Calculated properties

Compound  Case  Functional  Remark  Result
gaseous BH2(OH2)⁺  singlet, cation of: aquadihydridoboron  ωB97X-D3(BJ)  -  zero-point energy 1.295 eV; lowest harmonic wavenumber 475 cm-1; highest harmonic wavenumber 3745 cm-1
gaseous Cr(PF3)2⁺  sextet, cation of: bis(trifluorophosphine)chromium  ωB97X-D3(BJ)  -  zero-point energy 0.568 eV
gaseous MnI(CO)2  name: dicarbonyliodomanganese  ωB97X-D3(BJ)  -  zero-point energy 0.408 eV; lowest harmonic wavenumber 41 cm-1; highest harmonic wavenumber 2201 cm-1
gaseous GeCl2(OiPr)⁺  singlet, cation of: dichloro(isopropoxo)germanium  ωB97X-D3(BJ)  the ion is at best metastable  zero-point energy 2.787 eV
gaseous ZnHPh⁻  doublet, anion of: hydrido(phenyl)zinc  ωB97X-D3(BJ)  the ion is at best metastable  zero-point energy 2.571 eV
gaseous SiBr(OMe)⁻  doublet, anion of: bromo(methoxo)silicon  ωB97X-D3(BJ)  -  zero-point energy 1.162 eV; lowest harmonic wavenumber 91 cm-1; highest harmonic wavenumber 3071 cm-1
gaseous Mg(NH2)(OtBu)⁺  doublet, rearranged, cation of: amido(tert-butoxo)magnesium  ωB97X-D3(BJ)  -  zero-point energy 4.060 eV
gaseous MoCp2Cl⁻  singlet, anion of: chlorobis(cyclopentadienyl)molybdenum  ωB97X-D3(BJ)  -  zero-point energy 4.621 eV
gaseous BH2(OH)  name: hydroxyborane  ωB97X-D3(BJ)  -  zero-point energy 0.966 eV; lowest harmonic wavenumber 774 cm-1; highest harmonic wavenumber 3881 cm-1
gaseous MoF5(OH)  name: pentafluoro(hydroxo)molybdenum  ωB97X-D3(BJ)  -  zero-point energy 0.698 eV; lowest harmonic wavenumber 107 cm-1; highest harmonic wavenumber 3882 cm-1
gaseous SnMe2(OH)2⁻  doublet, anion of: dihydroxodimethyltin  ωB97X-D3(BJ)  -  zero-point energy 2.593 eV
gaseous TaClBr3⁺  singlet, cation of: tribromochlorotantalum  ωB97X-D3(BJ)  -  zero-point energy 0.119 eV; lowest harmonic wavenumber 81 cm-1; highest harmonic wavenumber 473 cm-1
gaseous Si(CF3)4  name: tetrakis(trifluoromethyl)silane  ωB97X-D3(BJ)  -  zero-point energy 1.595 eV
gaseous Ti(tBu)Cl3⁻  doublet, anion of: (tert-butyl)trichlorotitanium  ωB97X-D3(BJ)  -  zero-point energy 3.359 eV
gaseous SeCl4  name: selenium tetrachloride  ωB97X-D3(BJ)  -  zero-point energy 0.147 eV; lowest harmonic wavenumber 101 cm-1; highest harmonic wavenumber 447 cm-1
gaseous AlCl2(Me-amd)⁺  doublet, cation of: dichloro(N,N'-dimethylacetamidinato)aluminium  ωB97X-D3(BJ)  -  zero-point energy 3.660 eV
gaseous RuO2F⁺  triplet, cation of: fluorodioxoruthenium  ωB97X-D3(BJ)  a ground state's spin is unsure  zero-point energy 0.202 eV
gaseous InH2(NEtMe)⁺  doublet, cation of: (ethylmethylamido)dihydridoindium  ωB97X-D3(BJ)  -  zero-point energy 3.304 eV
gaseous Ni(CO)2(NH3)⁺  doublet, cation of: amminedicarbonylnickel  ωB97X-D3(BJ)  -  zero-point energy 1.479 eV
gaseous SBr2⁺  doublet, cation of: sulfur dibromide  ωB97X-D3(BJ)  -  zero-point energy 0.071 eV
gaseous LuF3  name: lutetium trifluoride  ωB97X-D3(BJ)  -  zero-point energy 0.128 eV
gaseous GaO  name: gallium monoxide  ωB97X-D3(BJ)  -  zero-point energy 0.044 eV; harmonic wavenumber 714 cm-1
gaseous [(CuCl)2]⁻  doublet, rearranged, anion of: copper monochloride dimer  ωB97X-D3(BJ)  -  zero-point energy 0.070 eV
gaseous InOF⁺  doublet, cation of: fluorooxoindium  ωB97X-D3(BJ)  -  zero-point energy 0.105 eV
gaseous NbOF2  name: difluorooxoniobium  ωB97X-D3(BJ)  -  zero-point energy 0.181 eV
gaseous GeMe2Br2  name: dibromodimethylgermane  ωB97X-D3(BJ)  -  zero-point energy 2.073 eV
gaseous ScHCl2⁻  doublet, anion of: dichlorohydridoscandium  ωB97X-D3(BJ)  -  zero-point energy 0.166 eV
gaseous GeF4(OMe2)  name: (dimethyl ether)tetrafluorogermanium  ωB97X-D3(BJ)  -  zero-point energy 2.537 eV
gaseous AlH2(OtBu)⁺  doublet, cation of: (tert-butoxo)dihydridoaluminium  ωB97X-D3(BJ)  -  zero-point energy 3.736 eV
gaseous AsMe2(NCO)⁻  doublet, in loosely held pieces, anion of: (isocyanato)dimethylarsine  ωB97X-D3(BJ)  -  zero-point energy 2.319 eV
gaseous FeCp(OH)  name: (cyclopentadienyl)(hydroxo)iron  ωB97X-D3(BJ)  -  zero-point energy 2.610 eV
gaseous SnH3F  name: fluorotrihydridotin  ωB97X-D3(BJ)  -  zero-point energy 0.612 eV; lowest harmonic wavenumber 513 cm-1; highest harmonic wavenumber 2024 cm-1